First-principles data

Crystal	Symmetry	Case	Method	Remark	Result
C<sub>6</sub>Ca	P6<sub>3</sub>/mmc	-	DFT-r2SCAN	-	formation energy -0.16 eV per atom
HfSe<sub>6</sub>Sn<sub>2</sub>	P-3m1	neutral Se vacancy (V<sub>Se</sub>) (site 1 of 3), 36-site supercell, all Δμ = 0 relative to the elemental phases	rVV10	doubtful	formation energy 3.68 eV
ordered Hf<sub>0.5</sub>Zr<sub>2.5</sub>Ru<sub>2</sub>	P4/mmm	-	DFT-r2SCAN	-	lattice constant a 3.261 Å; lattice constant c 17.24 Å; density 9.409 g/cm³; mean distance to the nearest neighbour 2.851 Å; shortest distance between two atoms 2.814 Å
Cl<sub>2</sub>O<sub>2</sub>Pb<sub>2</sub>Sr	C2/m	ultrathin sheet, 2-layer	DFT-r2SCAN	-	electron affinity 3.14 eV
HfMoN<sub>4</sub>Zr<sub>2</sub>	P3m1	neutral Zr-on-Hf antisite (Zr<sub>Hf</sub>), 32-atom supercell	DFT-HSE06	-	density of states within about 0.4 eV of the Fermi level 0.397 states/eV per atom
Ge<sub>5</sub>La<sub>2</sub>Pd<sub>3</sub>	C2/c	neutral Ge vacancy (V<sub>Ge</sub>) (site 1 of 3), 40-atom supercell	DFT-PBEsol	-	density of states within about 0.4 eV of the Fermi level 0.357 states/eV per atom
AlCoCu<sub>4</sub>Ru<sub>2</sub>	R3m	Sn-for-Al substitution (Sn<sub>Al</sub>), 1/4 substitution	DFT-PBEsol	-	density of states within about 0.4 eV of the Fermi level 0.784 states/eV per atom; spin polarisation near the Fermi level -14.65 %; net spin moment of the cell 9.107 μB; largest spin moment on one atom 1.610 μB
NiO<sub>2</sub>	P6<sub>3</sub>mc	ultrathin sheet, 2-layer	HSE06+D3	-	computed band gap 2.91 eV
Ag<sub>4</sub>As<sub>3</sub>Ba<sub>2</sub>Sb	P-4m2	neutral Ba vacancy (V<sub>Ba</sub>), 30-atom supercell	HSE12s	doubtful: the average over energy may be far from the value at the Fermi level itself, and can even change the other way	density of states within about 0.4 eV of the Fermi level 0.347 states/eV per atom
LaYCN2O2	P3m1	neutral La vacancy, 28-atom cell	DFT-HSE06	-	computed widest gap near the Fermi level 2.800 eV; computed gap between filled and empty levels 0.285 eV; net spin moment of the cell 3 μB; largest spin moment on one atom 0.669 μB
Hf<sub>3</sub>S<sub>6</sub>Se<sub>2</sub>Zr	Pm	neutral S self-interstitial (S<sub>i</sub>), 24-site supercell, all Δμ = 0 relative to the elemental phases	r2SCAN+SOC	doubtful: it includes the strain energy of another functional's geometry	formation energy 1.46 eV
CaGePd<sub>2</sub>Si	I4mm	Sn-for-Si substitution (Sn<sub>Si</sub>), 1/5 substitution	DFT-HSE06	-	substitution energy 0.23 eV
KNa<sub>2</sub>Sb	-	thin (110)-oriented layer, film thickness ~8 Å	N12	-	work function 3.02 eV
Ti2ZrMoSe8	-	sheet	DFT (LDA)	doubtful	work function 5.49 eV
ZrTiPd	P4/mmm	(101) surface, 12.2 Å film	rev-vdW-DF2	-	density of states within about 0.2 eV of the Fermi level 0.988 states/eV per atom
Cu2AlBS4	I-4	Zn substituting for Al, 1 in 4	DFT (LDA)	doubtful: it includes the strain energy of another functional's geometry	substitution energy 1.42 eV
Hf<sub>3</sub>S<sub>5</sub>Se<sub>3</sub>Ti	Cm	ultrathin sheet, 1 monolayer	PET-MAD-S 1.6+D3(BJ) (machine-learned potential)	doubtful	cleavage energy 0.37 J/m²
Cl<sub>4</sub>F<sub>2</sub>K<sub>2</sub>Ru	C2/m	neutral H interstitial defect (H<sub>i</sub>), 36-site supercell, all Δμ = 0 relative to the elemental phases	DFT-HSE06	doubtful: it includes the strain energy of another functional's geometry	formation energy 2.38 eV
AlInSc<sub>2</sub>Se<sub>6</sub>	Cm	-	PET-MAD-S 1.6+D3(BJ) (machine-learned potential)	-	volume 24.2 Å³ per atom
GaNiV	P6<sub>3</sub>/mmc	-	DFT-r2SCAN	-	density of states within about 0.2 eV of the Fermi level 0.947 states/eV per atom
Fe<sub>2</sub>Pt<sub>9</sub>Sc	P4/mmm	-	DFT-r2SCAN	not the ground state	lattice constant a 3.924 Å; lattice constant c 11.75 Å
BrCa<sub>4</sub>Cl<sub>3</sub>F<sub>2</sub>H<sub>2</sub>	Fmm2	-	r2SCAN+D3(BJ)	-	shear modulus (Hill average) 26.25 GPa; Young's modulus (Hill average) 65.82 GPa; energy of mixing from Ca2HFBr2 and Ca2HFCl2 in the P-4m2 structure 7.485 meV/atom; Poisson's ratio (Hill average) 0.254
Ag<sub>3</sub>Au<sub>13</sub>	Amm2	neutral Ag vacancy (V<sub>Ag</sub>) (next to 2 Ag and 10 Au), 32-atom supercell	DFT-PBEsol	-	density of states within about 0.4 eV of the Fermi level 0.276 states/eV per atom
Au<sub>4</sub>Cu<sub>4</sub>Ge	I4/mmm	(001) surface plane, 3.8 Å slab	r2SCAN+SOC	-	work function 4.80 eV